LAK on r2SCAN geometries run on amorphous In-Ga-Zn-O (In:Ga:Zn = 5:1:6), O atom (bonded to 4 In; 3.20 Å from the defect) at an O vacancy with one H 2.1 Å away (charge -1; as H on metal; the missing O was bonded to 2 In and 2 Zn; the metals nearest to the vacant site are In at 1.4 Å, Zn at 2.2 Å, Zn at 2.6 Å, Zn at 2.7 Å and In at 2.7 Å) (remark: such values missed their lab check; a learned potential made the glass; the structure isn't a minimum in HSE06; it may ionize in a larger cell; metals trap two of the electrons, and in HSE06 such forms are almost never as stable as charge +1) finished: ¹⁷O C_Q = 4.04 MHz
HSE06 on r2SCAN geometries run on amorphous Ga-Zn oxide (Ga:Zn = 1:1), O atom (bonded to 2 Ga and 2 Zn; 2.57 Å from the defect) at an O vacancy with one H 2.5 Å away (charge -1; as H on metal; the missing O was bonded to 1 Ga and 2 Zn; the metals nearest to the vacant site are Ga at 1.6 Å, Zn at 1.7 Å, Zn at 2.2 Å, Ga at 2.9 Å and Ga at 3.3 Å) (remark: such values missed their lab check; a learned potential made the glass; metals trap two of the electrons) finished: ¹⁷O C_Q = 2.07 MHz
HSE06 on r2SCAN geometries run on amorphous gallium-zinc oxide (5:1 Ga:Zn), O atom (bonded to 2 Ga and 1 Zn; 3.25 Å from the defect) at interstitial H (charge -1; as a hydroxyl; nearest metals Ga at 2.3 Å, Ga at 2.4 Å, Ga at 2.4 Å, Zn at 2.7 Å and Ga at 3.1 Å) (remark: such values missed their lab check; a learned potential made the glass; metals trap two of the electrons; includes a lasting rearrangement of the glass) finished: ¹⁷O C_Q = 5.63 MHz
LAK on r2SCAN geometries run on amorphous In-Zn oxide (In:Zn = 1:5), O atom (bonded to 1 In and 3 Zn; 3.10 Å from the defect) at interstitial H (charge +1; as a hydroxyl; nearest metals Zn at 2.4 Å, Zn at 2.4 Å, Zn at 2.5 Å, Zn at 2.8 Å and Zn at 2.8 Å) (remark: such values missed their lab check; a learned potential made the glass) finished: ¹⁷O C_Q = 1.40 MHz
HSE06 on r2SCAN geometries run on amorphous In-Ga-Zn-O (In:Ga:Zn = 2:3:1), O atom (bonded to 3 In and 1 Ga at 1.86 to 2.32 Å), quenched structure 8, no defects (remark: such values missed their lab check; a learned potential made the glass) finished: ¹⁷O C_Q = 2.21 MHz
r²SCAN run on amorphous In-Ga-Zn-O (In:Ga:Zn = 10:1:1), O atom (bonded to 3 In and 1 Zn; 2.58 Å from the defect) at an O vacancy (charge +2; the missing O was bonded to 4 In; nearest metals In at 2.1 Å, In at 2.2 Å, In at 2.5 Å, In at 2.6 Å and Zn at 3.4 Å) (remark: such values missed their lab check; a learned potential made the glass; the sign means little, as η is near 1) finished: ¹⁷O C_Q = 2.53 MHz, EFG tensor asymmetry = 1
LAK on r2SCAN geometries run on amorphous In-Ga oxide (In:Ga = 2:1), O atom (bonded to 4 In; 3.99 Å from the defect) at an O vacancy (charge 0; the missing O was bonded to 2 In and 1 Ga; nearest metals Ga at 1.6 Å, In at 1.9 Å, In at 2.6 Å, Ga at 3.1 Å and In at 3.6 Å) (remark: such values missed their lab check; a learned potential made the glass) finished: ¹⁷O C_Q = 2.78 MHz
HSE06 on r2SCAN geometries run on amorphous indium-gallium oxide (1:5 In:Ga), O atom (bonded to 3 Ga; 2.88 Å from the defect) at an O vacancy holding one H (charge +1; as H on metal; the missing O was bonded to 3 Ga; nearest metals Ga at 1.7 Å, Ga at 2.1 Å, Ga at 2.2 Å, Ga at 3.4 Å and Ga at 3.6 Å) (remark: such values missed their lab check; a learned potential made the glass; the structure isn't a minimum in HSE06) finished: ¹⁷O C_Q = 7.13 MHz